When Na on Sr's site in Sr3Al2P4 (C2/c) is calculated with the study of a defect (r2SCAN, against HSE06's band edges), the formation energy of the dopant with the Fermi level at midgap is -0.07 eV.